Relaxed structures from a DFT study of interstitial C near the interface of Al2O3 on 4H-SiC(0001)

They can include metastable forms and reference structures, such as a clean host or a free molecule. Learned potentials proposed many of the starting structures, and made any amorphous part.

A periodic cell (Al50C76H4O81Si75, charge -1, net moment 1 μB), relaxed in r2SCAN:
286
Lattice="11.0974 0 0 -0.4268 11.0892 0 0.2194 0.2714 24.2736" pbc="T T T"
C 8.172 0.791 0.11
C 10.321 3.073 0.215
C 7.31 3.74 0.208
C 4.277 4.43 0.166
C 6.482 6.65 0.213
C 0.43 8.202 0.19
C 5.579 9.623 0.167
C 0.05 0.087 0.282
C 5.171 1.512 0.304
C 3.426 7.505 0.268
C 8.667 8.909 0.257
C 2.581 10.47 0.272
C 2.206 2.328 0.363
C 1.287 5.231 0.368
C 9.455 5.974 0.415
Si 6.48 0.26 0.795
Si 8.601 2.514 0.787
Si 5.604 3.265 0.837
Si 4.738 6.183 0.757
Si 6.884 8.396 0.784
Si 8.993 10.679 0.848
Si 0.452 1.836 0.878
Si 7.727 5.444 0.894
Si 1.697 7.012 0.855
Si 3.918 9.202 0.89
Si 0.865 9.893 0.87
Si 3.487 1.067 0.97
Si 2.631 4.047 0.989
Si 10.699 4.735 1.044
Si 9.908 7.696 0.976
C 6.466 0.296 2.716
C 8.597 2.521 2.72
C 5.6 3.269 2.743
C 4.738 6.224 2.692
C 6.9 8.44 2.703
C 9.017 10.671 2.744
C 3.472 1.059 2.812
C 0.486 1.808 2.769
C 2.614 4.019 2.832
C 7.731 5.469 2.777
C 1.748 6.966 2.758
C 9.876 7.707 2.827
C 3.888 9.204 2.762
C 0.909 9.928 2.759
C 10.713 4.74 2.871
Si 1.754 0.566 3.403
Si 9.866 1.303 3.393
Si 6.89 2.028 3.362
Si 3.911 2.789 3.43
Si 8.995 4.236 3.431
Si 6.019 4.996 3.385
Si 3.051 5.753 3.394
Si 0.055 6.479 3.445
Si 8.152 7.204 3.394
Si 5.182 7.948 3.354
Si 2.184 8.695 3.394
Si 10.293 9.444 3.404
Si 7.313 10.163 3.373
Si 4.34 10.91 3.406
Si 0.907 3.516 3.458
C 1.761 0.577 5.281
C 9.87 1.307 5.293
C 6.883 2.035 5.269
C 3.904 2.782 5.312
C 0.91 3.524 5.332
C 9.01 4.252 5.316
C 6.028 5.001 5.284
C 3.06 5.734 5.271
C 0.055 6.48 5.312
C 8.148 7.214 5.278
C 5.175 7.955 5.266
C 2.187 8.696 5.278
C 10.295 9.449 5.285
C 7.31 10.168 5.274
C 4.326 10.911 5.292
Si 6.46 0.31 5.913
Si 3.47 1.054 5.927
Si 0.481 1.797 5.938
Si 8.58 2.529 5.929
Si 5.615 3.276 5.921
Si 2.624 4.019 5.94
Si 7.736 5.495 5.932
Si 4.754 6.232 5.92
Si 1.783 6.952 5.893
Si 9.852 7.717 5.899
Si 6.88 8.449 5.921
Si 3.89 9.184 5.922
Si 0.911 9.945 5.897
Si 9.013 10.669 5.926
Si 10.72 4.761 5.954
C 1.79 6.936 7.732
C 6.45 0.308 7.796
C 3.468 1.052 7.808
C 0.482 1.801 7.817
C 8.576 2.533 7.814
C 5.62 3.282 7.806
C 2.623 4.016 7.824
C 10.72 4.772 7.839
C 7.755 5.509 7.817
C 4.755 6.233 7.806
C 9.848 7.73 7.759
C 6.88 8.454 7.811
C 3.878 9.186 7.817
C 0.908 9.956 7.759
C 9.01 10.672 7.817
Si 0.497 8.195 8.267
Si 8.143 0.804 8.449
Si 5.18 1.552 8.427
Si 10.285 3.036 8.438
Si 4.334 4.508 8.445
Si 10.729 11.155 8.446
Si 2.199 2.288 8.451
Si 7.323 3.798 8.459
Si 1.34 5.253 8.478
Si 9.461 6.041 8.485
Si 6.464 6.724 8.45
Si 3.453 7.451 8.45
Si 8.594 8.943 8.468
Si 5.588 9.673 8.452
Si 2.59 10.421 8.47
C 0.745 7.933 9.97
C 8.113 0.802 10.349
C 5.187 1.566 10.298
C 10.254 3.043 10.309
C 4.34 4.492 10.342
C 6.476 6.72 10.325
C 5.562 9.667 10.347
C 10.708 11.192 10.321
C 2.207 2.274 10.359
C 7.334 3.824 10.374
C 1.347 5.172 10.398
C 9.487 6.089 10.385
C 3.481 7.43 10.353
C 8.583 8.958 10.372
C 2.587 10.44 10.379
Si 0.455 1.834 10.898
Si 8.555 2.527 10.907
Si 5.636 3.279 10.925
Si 3.843 9.152 10.933
Si 9.002 10.688 10.923
Si 6.396 0.292 10.98
Si 3.506 1.069 10.971
Si 2.639 3.982 10.963
Si 10.696 4.766 10.965
Si 7.784 5.575 11.044
Si 4.785 6.226 10.951
Si 1.786 6.898 11.023
Si 6.836 8.44 10.996
Si 9.817 7.798 11.231
C 0.46 8.415 11.329
Si 0.898 10.177 11.258
H 0.433 1.855 12.367
H 4.788 6.179 12.439
O 10.541 4.691 12.55
O 6.17 0.276 12.609
O 3.704 1.155 12.647
O 8.438 2.454 12.577
O 5.636 3.186 12.598
O 2.808 3.928 12.64
O 6.73 8.298 12.598
O 3.71 9.183 12.599
O 9.063 10.753 12.573
O 7.875 5.725 12.684
O 2.055 6.645 12.691
O 1.02 10.657 12.791
O 9.452 7.908 12.857
Al 4.042 2.853 13.546
Al 4.242 10.757 13.481
Al 7.859 7.415 13.613
Al 9.355 4.094 13.688
Al 2.171 8.333 13.671
Al 9.514 1.082 13.788
Al 6.886 2.378 13.781
Al 9.84 9.479 13.848
Al 2.606 5.352 13.93
O 10.321 2.625 14.162
O 7.915 1.053 14.618
O 7.732 3.773 14.605
O 0.444 8.821 14.582
O 2.78 10.022 14.611
Al 1.019 10.956 14.574
O 10.251 11.098 14.627
O 5.166 1.956 14.657
O 3.961 4.354 14.734
O 8.344 9.039 14.708
O 2.956 7.044 14.783
O 1.979 1.585 14.856
O 1.286 4.507 14.963
Al 0.722 2.761 15.057
O 9.748 5.214 15.078
O 5.165 10.449 15.153
O 7.566 6.795 15.301
Al 7.936 5.114 15.753
Al 6.707 11.137 15.784
Al 0.15 5.47 15.947
Al 3.831 9.583 16.075
Al 4.75 1.333 16.241
Al 8.058 8.384 16.306
Al 4.436 4.358 16.423
O 0.939 6.916 16.514
Al 2.84 7.139 16.52
Al 0.37 8.646 16.48
O 0.606 10.572 16.539
O 10.971 2.389 16.65
O 6.221 4.359 16.772
O 6.396 1.348 16.912
O 4.543 7.987 16.868
O 2.314 8.838 16.864
O 7.324 10.014 16.985
O 3.484 11.085 17.045
O 4.036 2.736 17.123
O 9.697 8.475 17.094
O 8.859 5.034 17.341
O 3.236 5.504 17.279
Al 0.225 0.842 17.402
O 0.339 4.723 17.625
Al 6.845 2.916 17.688
Al 10.039 3.559 17.75
O 7.282 7.435 17.773
Al 1.903 10.405 17.823
O 8.528 2.589 18.043
O 1.8 1.057 18.308
Al 5.614 7.771 18.256
Al 1.874 5.126 18.425
Al 8.626 6.434 18.376
Al 3.237 2.059 18.541
O 9.671 11.239 18.504
O 0.57 9.056 18.626
Al 7.094 10.323 18.735
Al 9.898 9.055 18.929
O 5.537 9.463 18.951
O 2.358 3.512 19.188
O 10.566 2.698 19.291
O 2.672 9.997 19.345
Al 9.167 1.467 19.374
O 6.165 3.443 19.357
O 9.809 7.226 19.399
O 4.575 1.18 19.481
O 5.349 6.438 19.538
O 7.355 0.828 19.578
O 8.207 9.316 19.613
O 1.694 6.415 19.671
Al 4.28 10.467 19.668
O 8.125 5.49 19.79
Al 1.773 8.419 19.823
Al 6.464 5.093 19.954
Al 0.984 2.828 20.107
Al 5.922 2.03 20.446
O 3.377 8.121 20.593
Al 9.436 6.282 20.919
O 1.52 1.354 21.013
O 10.219 9.682 20.968
Al 4.419 6.89 21.077
O 9.621 1.134 21.183
O 0.7 4.173 21.195
Al 1.51 5.81 21.421
Al 8.525 9.188 21.405
O 4.506 10.326 21.434
Al 11.162 0.249 21.476
O 1.373 9.084 21.517
O 4.432 2.551 21.604
O 3.421 5.463 21.602
O 11.025 6.845 21.716
O 8.288 7.396 21.706
O 7.21 2.34 21.793
O 6.443 5.139 21.792
O 5.734 7.88 21.848
O 9.258 4.69 22.017
Al 3.026 9.331 22.032
O 7.268 10.358 21.958
Al 2.983 1.442 22.107
Al 8.266 0.942 22.367
Al 7.664 3.953 22.518
Al -0.011 8.53 22.509
Al 5.753 9.6 22.477
Al 3.945 4.057 22.611
Al 6.89 6.785 22.562
Al 10.852 4.199 22.731
O 2.751 10.964 23.021
O 0.391 0.383 23.13
O 3.526 8.034 23.109
O 9.361 9.154 23.117
O 2.598 2.818 23.159
O 1.226 5.267 23.215
H 5.369 1.778 23.485
H 9.727 6.291 23.601

A periodic cell (Al50C76H4O81Si75), relaxed in r2SCAN:
286
Lattice="11.0974 0 0 -0.4268 11.0892 0 0.2194 0.2714 24.2736" pbc="T T T"
C 8.176 0.784 0.116
C 10.322 3.065 0.209
C 7.314 3.734 0.208
C 4.281 4.423 0.164
C 6.484 6.642 0.217
C 0.435 8.192 0.196
C 5.584 9.614 0.172
C 0.054 0.076 0.282
C 5.177 1.503 0.298
C 3.428 7.495 0.262
C 8.674 8.9 0.254
C 2.585 10.461 0.272
C 2.21 2.321 0.36
C 1.289 5.22 0.364
C 9.458 5.965 0.415
Si 6.484 0.251 0.796
Si 8.604 2.507 0.785
Si 5.609 3.256 0.831
Si 4.741 6.174 0.755
Si 6.89 8.386 0.784
Si 8.997 10.67 0.847
Si 0.454 1.828 0.868
Si 7.731 5.436 0.895
Si 1.701 7 0.852
Si 3.923 9.191 0.887
Si 0.87 9.883 0.871
Si 3.494 1.059 0.961
Si 2.636 4.039 0.986
Si 10.702 4.725 1.04
Si 9.912 7.684 0.977
C 6.472 0.283 2.716
C 8.602 2.509 2.719
C 5.609 3.257 2.737
C 4.742 6.212 2.692
C 6.91 8.426 2.705
C 9.023 10.657 2.743
C 3.482 1.048 2.801
C 0.489 1.797 2.758
C 2.621 4.01 2.829
C 7.737 5.459 2.781
C 1.754 6.952 2.757
C 9.883 7.694 2.828
C 3.895 9.189 2.76
C 0.917 9.916 2.76
C 10.718 4.729 2.869
Si 1.762 0.561 3.383
Si 9.871 1.29 3.386
Si 6.896 2.014 3.357
Si 3.92 2.777 3.417
Si 0.912 3.503 3.446
Si 8.999 4.222 3.426
Si 6.024 4.984 3.379
Si 3.056 5.743 3.393
Si 0.062 6.466 3.444
Si 8.164 7.192 3.399
Si 5.191 7.934 3.351
Si 2.192 8.678 3.389
Si 10.299 9.431 3.399
Si 7.32 10.149 3.371
Si 4.347 10.896 3.398
C 1.774 0.579 5.254
C 9.877 1.288 5.29
C 6.89 2.015 5.267
C 3.917 2.768 5.296
C 0.918 3.508 5.322
C 9.015 4.233 5.314
C 6.034 4.985 5.28
C 3.065 5.723 5.278
C 0.064 6.461 5.316
C 8.168 7.2 5.293
C 5.19 7.936 5.266
C 2.194 8.676 5.279
C 10.305 9.434 5.281
C 7.319 10.149 5.275
C 4.333 10.891 5.286
Si 6.466 0.289 5.907
Si 3.482 1.043 5.903
Si 0.489 1.784 5.922
Si 8.587 2.508 5.923
Si 5.625 3.259 5.909
Si 2.635 3.998 5.92
Si 10.726 4.738 5.941
Si 7.742 5.477 5.924
Si 4.763 6.216 5.917
Si 1.784 6.935 5.902
Si 9.878 7.704 5.913
Si 6.894 8.43 5.924
Si 3.903 9.161 5.911
Si 0.924 9.953 5.856
Si 9.022 10.649 5.921
C 0.936 9.994 7.694
C 6.454 0.279 7.794
C 3.486 1.042 7.785
C 0.488 1.79 7.806
C 8.58 2.506 7.814
C 5.631 3.26 7.797
C 2.638 3.985 7.802
C 10.724 4.737 7.829
C 7.76 5.487 7.809
C 4.763 6.211 7.811
C 1.79 6.903 7.773
C 9.915 7.715 7.794
C 6.903 8.428 7.822
C 3.893 9.152 7.811
C 9.018 10.646 7.819
Si 0.592 8.254 8.24
Si 8.145 0.774 8.442
Si 5.19 1.53 8.414
Si 2.208 2.26 8.43
Si 10.287 3.006 8.435
Si 4.343 4.479 8.431
Si 1.347 5.191 8.443
Si 2.619 10.413 8.417
Si 10.73 11.152 8.423
Si 7.328 3.772 8.451
Si 9.467 6.007 8.457
Si 6.473 6.7 8.452
Si 3.458 7.422 8.452
Si 8.626 8.912 8.481
Si 5.6 9.642 8.454
C 0.576 8.588 9.965
C 11.097 0.156 10.323
C 8.097 0.761 10.341
C 5.181 1.532 10.29
C 2.211 2.22 10.339
C 10.241 3.008 10.318
C 4.341 4.451 10.33
C 1.355 5.026 10.341
C 9.435 5.985 10.342
C 6.462 6.689 10.338
C 2.604 10.426 10.331
C 7.318 3.777 10.37
C 3.419 7.372 10.362
C 8.587 8.913 10.396
C 5.544 9.622 10.357
Si 0.459 1.832 10.91
Si 8.541 2.484 10.904
Si 5.629 3.238 10.921
Si 2.662 3.897 10.947
Si 10.678 4.71 10.944
Si 4.772 6.18 10.946
C 0.377 7.62 10.893
Si 3.815 9.117 10.947
Si 0.856 10.082 10.931
Si 8.986 10.665 10.932
Si 6.383 0.259 10.977
Si 3.502 1.039 10.952
Si 7.752 5.513 11.047
Si 6.828 8.411 11.014
Si 1.839 6.616 11.068
Si 9.713 7.637 11.236
H 0.515 1.793 12.386
H 4.763 6.144 12.435
O 10.567 4.706 12.533
O 0.858 9.68 12.541
O 6.155 0.275 12.604
O 3.637 1.117 12.634
O 8.424 2.421 12.569
O 5.618 3.167 12.596
O 2.794 3.933 12.631
O 6.766 8.278 12.618
O 3.687 9.206 12.607
O 9.043 10.74 12.571
O 7.927 5.702 12.679
O 1.988 6.666 12.714
O 9.524 7.877 12.854
Al 4.229 10.781 13.468
Al 4.019 2.874 13.557
Al 7.922 7.457 13.648
Al 9.355 4.15 13.68
Al 2.017 8.493 13.671
Al 9.529 1.09 13.752
Al 6.899 2.385 13.78
Al 10.003 9.465 13.798
Al 2.587 5.41 13.969
O 10.314 2.654 14.138
O 10.421 11.146 14.445
O 7.934 1.048 14.619
O 5.143 1.956 14.647
O 7.737 3.789 14.599
O 2.691 10.13 14.596
O 3.952 4.396 14.734
O 8.485 9.037 14.707
O 2.883 7.131 14.777
O 0.417 8.801 14.767
O 2.008 1.662 14.87
Al 1.053 11.036 14.862
O 1.272 4.551 14.979
Al 0.7 2.806 15.058
O 9.752 5.255 15.074
O 5.138 10.441 15.131
O 7.568 6.823 15.302
Al 7.925 5.136 15.76
Al 6.679 11.157 15.776
Al 0.138 5.502 15.985
Al 3.806 9.612 16.071
Al 4.735 1.384 16.252
Al 8.082 8.415 16.303
Al 4.441 4.405 16.427
Al 2.827 7.182 16.522
O 10.945 2.404 16.635
O 0.955 6.91 16.631
Al 0.35 8.633 16.614
O 0.566 10.681 16.62
O 6.233 4.385 16.764
O 6.39 1.377 16.898
O 4.516 8.018 16.867
O 2.292 8.9 16.864
O 7.318 10.033 16.964
O 3.46 11.127 17.021
O 4.045 2.785 17.136
O 9.677 8.476 17.16
O 8.872 5.069 17.338
O 3.244 5.541 17.274
Al 0.219 0.954 17.556
O 0.339 4.716 17.644
Al 6.84 2.939 17.698
Al 10.028 3.58 17.756
O 7.268 7.455 17.763
Al 1.907 10.461 17.855
O 8.522 2.624 18.086
Al 5.602 7.787 18.251
O 1.833 1.12 18.365
Al 1.873 5.172 18.422
Al 8.629 6.479 18.38
Al 3.273 2.125 18.579
O 0.564 9.07 18.619
O 9.653 11.233 18.551
Al 7.088 10.327 18.729
O 5.522 9.484 18.933
Al 9.886 9.089 18.989
O 10.622 2.63 19.236
O 2.377 3.566 19.208
Al 9.145 1.472 19.404
O 6.152 3.46 19.358
O 9.811 7.246 19.428
O 2.663 10.027 19.364
O 4.59 1.192 19.475
O 5.341 6.455 19.536
O 7.351 0.834 19.575
O 8.174 9.312 19.626
O 1.689 6.446 19.681
Al 4.28 10.476 19.686
O 8.121 5.509 19.78
Al 1.771 8.427 19.829
Al 6.46 5.113 19.953
Al 1.007 2.84 20.107
Al 5.923 2.043 20.453
O 3.386 8.148 20.584
Al 9.429 6.287 20.928
O 10.204 9.704 20.941
O 1.517 1.367 21.029
Al 4.411 6.904 21.082
O 9.617 1.167 21.199
O 0.674 4.185 21.178
Al 1.501 5.815 21.426
Al 8.517 9.188 21.416
O 4.509 10.339 21.446
Al 11.154 0.264 21.479
O 1.364 9.08 21.518
O 4.428 2.556 21.599
O 3.414 5.473 21.601
O 11.019 6.844 21.733
O 8.282 7.398 21.717
O 7.207 2.345 21.794
O 6.438 5.144 21.79
O 5.732 7.887 21.853
O 9.249 4.69 22.012
Al 3.021 9.336 22.036
O 7.271 10.367 21.968
Al 2.985 1.443 22.113
Al 8.263 0.949 22.381
Al 7.658 3.958 22.519
Al -0.005 8.519 22.527
Al 5.757 9.605 22.483
Al 3.943 4.064 22.607
Al 6.883 6.786 22.567
Al 10.843 4.197 22.726
O 2.743 10.96 23.022
O 0.387 0.352 23.131
O 3.518 8.026 23.102
O 9.371 9.15 23.113
O 2.6 2.822 23.158
O 1.225 5.253 23.21
H 5.38 1.768 23.478
H 9.727 6.284 23.601

A periodic cell (Al50C76H4O81Si75), relaxed in r2SCAN:
286
Lattice="11.0974 0 0 -0.4268 11.0892 0 0.2194 0.2714 24.2736" pbc="T T T"
C 8.172 0.781 0.113
C 10.322 3.06 0.208
C 7.311 3.731 0.204
C 4.281 4.423 0.162
C 6.479 6.641 0.216
C 0.433 8.189 0.197
C 5.58 9.613 0.174
C 0.052 0.069 0.28
C 5.171 1.5 0.304
C 3.426 7.495 0.266
C 8.671 8.897 0.254
C 2.583 10.46 0.276
C 2.21 2.32 0.364
C 1.289 5.218 0.365
C 9.456 5.962 0.414
Si 6.48 0.25 0.797
Si 8.601 2.504 0.78
Si 5.606 3.254 0.832
Si 4.736 6.173 0.757
Si 6.885 8.385 0.784
Si 8.994 10.667 0.846
Si 0.454 1.818 0.865
Si 7.726 5.434 0.891
Si 1.7 6.998 0.855
Si 3.918 9.19 0.893
Si 0.869 9.878 0.873
Si 3.488 1.056 0.972
Si 2.639 4.039 0.987
Si 10.701 4.722 1.038
Si 9.909 7.682 0.977
C 6.467 0.282 2.718
C 8.597 2.505 2.711
C 5.604 3.253 2.739
C 4.733 6.21 2.698
C 6.901 8.425 2.704
C 9.018 10.654 2.744
C 3.473 1.043 2.816
C 0.49 1.778 2.756
C 2.626 4.009 2.829
C 7.729 5.457 2.775
C 1.75 6.95 2.762
C 9.878 7.692 2.829
C 3.887 9.187 2.768
C 0.914 9.906 2.762
C 10.719 4.721 2.867
Si 1.757 0.537 3.405
Si 9.867 1.29 3.382
Si 6.892 2.014 3.359
Si 3.918 2.773 3.427
Si 0.922 3.483 3.425
Si 8.991 4.218 3.412
Si 6.016 4.981 3.379
Si 3.045 5.743 3.409
Si 0.06 6.463 3.442
Si 8.155 7.191 3.393
Si 5.183 7.931 3.353
Si 2.184 8.672 3.403
Si 10.298 9.431 3.4
Si 7.313 10.147 3.371
Si 4.343 10.893 3.405
C 1.767 0.531 5.293
C 9.87 1.295 5.285
C 6.886 2.018 5.272
C 3.916 2.761 5.312
C 0.941 3.468 5.282
C 9.006 4.232 5.292
C 6.019 4.985 5.28
C 3.044 5.726 5.306
C 0.054 6.456 5.314
C 8.153 7.203 5.283
C 5.175 7.934 5.267
C 2.186 8.666 5.297
C 10.3 9.44 5.28
C 7.309 10.15 5.274
C 4.329 10.888 5.292
Si 6.46 0.293 5.91
Si 3.475 1.031 5.918
Si 0.491 1.759 5.919
Si 8.581 2.519 5.925
Si 5.624 3.261 5.927
Si 2.63 3.99 5.927
Si 10.75 4.689 5.864
Si 7.727 5.478 5.907
Si 4.752 6.217 5.928
Si 1.756 6.945 5.942
Si 9.862 7.72 5.89
Si 6.875 8.43 5.918
Si 3.895 9.161 5.917
Si 0.91 9.898 5.926
Si 9.011 10.661 5.91
C 10.782 4.642 7.696
C 6.445 0.295 7.797
C 3.476 1.031 7.801
C 0.499 1.743 7.801
C 8.573 2.528 7.825
C 5.639 3.277 7.823
C 2.633 3.983 7.816
C 7.768 5.503 7.793
C 4.756 6.218 7.825
C 1.742 6.931 7.835
C 9.854 7.745 7.758
C 6.862 8.437 7.816
C 3.882 9.161 7.812
C 0.909 9.881 7.813
C 9.003 10.671 7.795
Si 9.571 5.961 8.212
Si 8.134 0.802 8.44
Si 5.184 1.544 8.425
Si 2.202 2.256 8.435
Si 10.3 2.96 8.414
Si 4.337 4.487 8.442
Si 1.325 5.19 8.439
Si 8.56 8.954 8.433
Si 2.606 10.4 8.445
Si 10.728 11.11 8.426
Si 7.347 3.816 8.496
Si 6.475 6.709 8.479
Si 3.448 7.437 8.457
Si 0.445 8.156 8.466
Si 5.581 9.664 8.456
C 9.79 5.66 9.917
C 8.076 0.832 10.337
C 5.166 1.557 10.3
C 2.205 2.249 10.348
C 10.297 2.805 10.31
C 4.324 4.482 10.343
C 8.482 9.087 10.308
C 2.59 10.413 10.35
C 10.725 11.064 10.312
C 1.321 5.136 10.37
C 6.394 6.744 10.385
C 3.376 7.436 10.358
C 0.4 8.151 10.378
C 5.532 9.677 10.36
C 7.323 3.846 10.45
C 9.056 6.368 10.785
Si 0.513 1.662 10.908
Si 8.544 2.517 10.927
Si 5.614 3.262 10.942
Si 2.634 3.964 10.949
Si 10.723 4.478 10.885
Si 8.964 10.746 10.91
Si 6.381 0.307 10.983
Si 3.487 1.047 10.957
Si 4.684 6.231 10.951
Si 1.661 6.88 10.982
Si 6.815 8.483 11.007
Si 3.837 9.157 10.959
Si 0.901 9.86 10.962
Si 9.74 7.995 11.065
Si 7.548 5.576 11.351
H 0.565 1.634 12.384
O 10.332 4.66 12.42
H 4.645 6.196 12.445
O 9.064 10.802 12.547
O 6.175 0.36 12.621
O 3.626 1.136 12.637
O 8.432 2.435 12.598
O 5.591 3.187 12.617
O 2.758 3.991 12.635
O 1.779 6.84 12.649
O 6.86 8.408 12.611
O 3.741 9.245 12.615
O 0.916 9.694 12.609
O 9.668 8.046 12.722
O 7.611 5.793 12.963
Al 4.247 10.815 13.484
Al 3.988 2.884 13.575
Al 9.349 4.037 13.721
Al 7.979 7.537 13.652
Al 1.987 8.497 13.678
Al 9.552 1.073 13.762
Al 6.881 2.338 13.774
Al 10.096 9.492 13.787
Al 2.551 5.436 13.922
O 10.375 2.621 14.126
O 10.471 11.158 14.442
O 7.959 1.029 14.628
O 5.125 1.938 14.646
O 7.749 3.726 14.649
O 2.719 10.144 14.612
O 3.92 4.399 14.73
O 2.867 7.104 14.725
O 8.586 9.032 14.692
O 0.444 8.805 14.8
O 2.06 1.692 14.878
O 1.252 4.57 14.943
Al 1.099 11.059 14.873
O 9.756 5.232 15.037
Al 0.735 2.813 15.072
O 5.164 10.446 15.139
O 7.632 6.891 15.343
Al 7.934 5.168 15.716
Al 6.686 11.176 15.797
Al 0.126 5.51 15.973
Al 3.829 9.619 16.074
Al 4.734 1.395 16.264
Al 8.123 8.436 16.303
Al 4.433 4.417 16.416
Al 2.831 7.178 16.486
O 10.963 2.408 16.632
O 0.961 6.911 16.619
Al 0.369 8.641 16.631
O 0.595 10.703 16.627
O 6.221 4.413 16.756
O 4.53 8.008 16.834
O 6.395 1.399 16.897
O 2.312 8.896 16.864
O 7.346 10.044 16.959
O 3.478 11.128 17.032
O 4.046 2.797 17.139
O 9.7 8.5 17.173
O 8.882 5.082 17.311
O 3.24 5.55 17.261
Al 0.237 0.966 17.57
O 0.343 4.72 17.628
Al 6.85 2.971 17.678
Al 10.031 3.588 17.749
O 7.282 7.477 17.782
Al 1.927 10.469 17.861
O 8.527 2.636 18.082
Al 5.608 7.785 18.233
O 1.851 1.132 18.378
Al 1.872 5.186 18.414
Al 8.63 6.478 18.373
Al 3.285 2.143 18.59
O 0.579 9.073 18.621
O 9.669 11.242 18.557
Al 7.098 10.323 18.728
O 5.524 9.488 18.914
Al 9.898 9.088 18.997
O 10.631 2.635 19.228
O 2.379 3.581 19.208
O 6.158 3.465 19.348
Al 9.149 1.477 19.4
O 9.816 7.242 19.423
O 2.673 10.032 19.371
O 4.6 1.198 19.474
O 5.344 6.455 19.526
O 7.36 0.831 19.57
O 8.185 9.318 19.631
O 1.69 6.451 19.68
Al 4.291 10.481 19.684
O 8.13 5.499 19.77
Al 1.782 8.427 19.83
Al 6.465 5.117 19.946
Al 1.013 2.845 20.107
Al 5.933 2.049 20.444
O 3.394 8.148 20.584
Al 9.433 6.285 20.924
O 10.211 9.701 20.944
O 1.518 1.373 21.035
Al 4.418 6.902 21.073
O 9.621 1.171 21.197
O 0.673 4.188 21.177
Al 1.502 5.817 21.426
Al 8.52 9.186 21.418
O 4.515 10.341 21.444
Al 11.156 0.266 21.476
O 1.371 9.076 21.518
O 4.43 2.561 21.594
O 3.416 5.476 21.599
O 11.02 6.844 21.733
O 8.281 7.394 21.71
O 7.209 2.345 21.788
O 6.44 5.146 21.783
O 5.733 7.887 21.85
O 9.25 4.69 22.012
Al 3.026 9.337 22.037
O 7.273 10.366 21.969
Al 2.992 1.443 22.114
Al 8.263 0.948 22.377
Al 7.658 3.959 22.515
Al -0.003 8.522 22.527
Al 5.758 9.604 22.485
Al 3.944 4.066 22.606
Al 6.882 6.786 22.564
Al 10.844 4.198 22.726
O 2.749 10.961 23.025
O 0.384 0.324 23.129
O 3.521 8.031 23.107
O 9.367 9.141 23.113
O 2.606 2.819 23.162
O 1.228 5.251 23.211
H 5.367 1.764 23.484
H 9.727 6.284 23.601
